[DFT-HSE06] interstitial H near the interface of nitrided SiO2 on 4H-SiC(11-20), 1.5 Å into the 4H-SiC from interface 2, bonded to 1 N at charge +1, bonded to 2 Si at charge -1 (remark: one site in one model; shallow levels aren't counted; its depth differs with its charge): equilibrium defect charge at E_F − E_V = 0, referenced to the 4H-SiC valence band = 1 e, stable charge q for a Fermi energy at the 4H-SiC conduction-band edge = -1 e